Within r2SCAN+U, V2O5 [P4/n] is found to have an optical dielectric constant of 5.31, a min. optical phonon freq. of 99 cm-1, a wavenumber of the highest vibrational mode at the Brillouin zone center with TO–LO splitting of 1070 cm-1, a refractive index for light polarised along the slowest principal axis of 2.45 and a largest principal value of Z*(V) of 7.99 e. Measurements on V2O5 (Pmmn) find an electronic permittivity of 4.
Ni3Zn2O8 [No. 12] was studied in HSE, where its frequency of the highest optical mode at Γ calculated with the HSE06 hybrid functional, neglecting LO–TO splitting equals 727 cm-1, its IR intensity of the strongest mode (HSE06) equals 1895 km/mol per formula unit, its volume-normalized sum of all IR mode intensities calculated with HSE06 equals 61.89 km/mol per Å³ and its strongest IR line intensity normalized to the sum of all IR intensities, calculated with HSE06 equals 24 %.
Sc5Y10TlK14S30 [No. 5] was studied in r²SCAN, where its net magnetic moment μ equals 0.0 Bohr magnetons per atom.
Ni3Ge2 [No. 187] was studied in r²SCAN, where its ΔEf equals -0.2 eV atom⁻¹.
LiInP [P-3m1] was studied in HSE, where its theoretical smallest valence-to-conduction band separation at the same k-point equals 1.27 eV, its theoretical SOC-corrected band gap equals 0.99 eV, its mass density equals 4.05 g/cc and its decomposition energy ΔEd (compound minus competing phases) equals 10 meV atom⁻¹.
Al2BeGeN4 [No. 31] (temperature: 300) was studied in Boltzmann equation in r2SCAN, where its average κL at 300 K (BTE, r2SCAN) equals 77.32 W/mK, its smallest principal value of the lattice thermal conductivity tensor at 300 K calculated with the r²SCAN functional equals 74.9 W/mK, its ratio of maximum to minimum directional lattice thermal conductivity at 300 K from the Boltzmann transport equation with the r2SCAN functional equals 1.05, its average phonon broadening relative to mode frequency at 300 K from the BTE with the r2SCAN functional equals 0.27 % and its wave-like tunneling fraction of the lattice thermal conductivity at 300 K from the Boltzmann transport equation with r2SCAN equals 0.24 %.
boron oxide (B2O3) [No. 9] was studied in HSE, where its ΔEf equals -2.4 eV atom⁻¹. Experiment gives B2O3 (hexagonal, P3121) a formation enthalpy of -1273.5 kJ/mol (298 K).
Bi4AsO4Te [No. 65] was studied in r²SCAN, where its average volume per atom equals 20 Å³/atom.
Pd4Mg4LiGeSb3 [No. 25] was studied in r2SCAN+rVV10, where its CIELAB a* − b* equals 8.0.
Within r²SCAN, ScMgNaTeSe2 [No. 44] is found to have an average volume per atom of 24 Å³/atom.
Within r²SCAN, neodymium nitride (NdN) [No. 186] is found to have a hydrostatic charge constant (dh) of 16.7 pC/N, a minimum principal converse piezoelectric coefficient d with the field along the polar axis of -22.8 pC/N, a maximum shear piezoelectric coefficient of 65.7 pC/N and a max. thickness-shear k² of 39.3 %.
Within GGA-PBEsol, Ni2Sc3Si7 [No. 65] is found to have a B0 of 127 GPa.
CdBaSiO4 [No. 40] was studied in r²SCAN, where its ΔEf equals -2.6 eV atom⁻¹.
Ge3P4 [No. 121] was studied in DD-RSH-CAM with spin-orbit coupling, where its theoretical band gap Eg equals 0.5 eV.
cadmium phosphorus triselenide (Cd2P2Se6) [No. 148] was studied in rev-vdW-DF2, where its average volume per atom equals 25 Å³/atom.
Zn(OH)2·H2O [No. 1] was studied in GGA-PBEsol, where its mass density equals 2.62 g/cc and its decomposition energy ΔEd (compound minus competing phases) equals 47 meV atom⁻¹.
Within r²SCAN, Bi3Pt2PdIr6Hf6Sc3Sb6 [No. 156] is found to have a net magnetic moment μ of 0.0 Bohr magnetons per atom.
Within r²SCAN, the (211) surface of Au3Hg [Pm-3m] is found to have a surface energy per unit area of 0.6 J m⁻².
Within r2SCAN+rVV10, NbSc4Na3O6N2 [No. 166] is found to have a B0 of 141 GPa.
The (11-1) face of WSn3O6 [No. 12] was studied in r²SCAN, where its surface energy per unit area equals 0.2 J m⁻².
Al4GaCuSe8 [No. 111] was studied in r²SCAN, where its mass density equals 4.35 g/cc, its decomposition energy ΔEd (compound minus competing phases) equals 9 meV atom⁻¹ and its cohesive energy equals 3.83 eV atom⁻¹.
calcium perrhenate (CaRe2O8) [No. 147] was studied in r²SCAN, where its shear modulus of elasticity equals 16 GPa and its Young modulus equals 39 GPa.
silicon ditelluride (SiTe2) [No. 72] was studied in G₀W₀@r2SCAN (with r2SCAN's spin-orbit coupling added), where its theoretical min. direct gap (G0W0, incl. SOC) equals 1.68 eV and its theoretical difference between the direct and fundamental band gaps (G0W0+SOC) equals 0.07 eV.
V2ThCaO8 [No. 82] (temperature: 300) was studied in r2SCAN+U, where its maximum directional κL at 300 K from the r2SCAN+U phonon Boltzmann transport equation equals 2.69 W/mK, its average lattice thermal conductivity of the isotopically pure crystal at 300 K (BTE, r2SCAN+U) equals 2.56 W/mK, its relative weight of four-phonon processes in the scattering of heat-conducting phonons at 300 K (r2SCAN+U Boltzmann transport) equals 2.8 %, its MFP above which phonons contribute half of κL at 300 K from the Boltzmann transport equation with r²SCAN+U equals 38.2 nm, its κL along a at 300 K (BTE, r2SCAN+U) equals 2.69 W/mK and its lattice contribution to the thermal conductivity along b at 300 K (Peierls–Boltzmann equation, r2SCAN with a Hubbard U correction) equals 2.69 W/mK.
Tc2Re3Mo3Zr4 [No. 166] was studied in r²SCAN, where its ΔEf equals -0.3 eV atom⁻¹.
Within r²SCAN, the (10-14) face of Zr2CN [No. 166] is found to have an E_vac − EF of 2.8 eV.
GaZnLiO3 [No. 4] was studied in HSE, where its average volume per atom equals 11 Å³/atom.
Cu4Te3 [Pmmn] was studied in r²SCAN, where its mass density equals 7.28 g/cc, its cohesive energy equals 3.28 eV atom⁻¹ and its density of states at the Fermi level equals 0.396 per eV per atom. As measured, Cu4Te3 (rickardite, tetragonal, P4/nmm) has a density of 7.54 g/cm³.
InSiPS [No. 160] was studied in r2SCAN+rVV10, where its average volume per atom equals 23 Å³/atom.
Within r²SCAN, ZrSc7Y4O16 [No. 6] (remark: the magnetic order is undecided) is found to have a largest site-resolved magnetic moment of 0.35 μ_B, a magnetic polarization J of 0.05 T and a spin polarization ratio at the Fermi energy (absolute value) of 9 %.
CsBi(CO3)2 [P-1] was studied in HSE, where its theoretical smallest valence-to-conduction band separation at the same k-point equals 5.20 eV.
Within r²SCAN, Ga2SrP2 [No. 166] is found to have a net magnetic moment μ of 0.0 Bohr magnetons per atom.